formula	system	method	remark	result
HCOOH* dissociation to COOH* and H* on the Ru(0001) surface with 1.3 preadsorbed EtCp ligands per nm²	supercell area of 1.59 nm²	rev-vdW-DF2	this method missed its lab check on clean surfaces' barriers; any barrier to entering the layer is left out	transition-state energy relative to the gas-phase reactant -0.60 eV
MoO2Br2* → MoO2Br* + Br* on Mo(110) precovered with 5.3 H/nm²	supercell area of 1.12 nm²	RPBE//rev-vdW-DF2	-	transition-state energy relative to the gas-phase reactant -2.74 eV; transition-state destabilization relative to the clean surface, both energies referenced to the gas (positive = less stable) 0.33 eV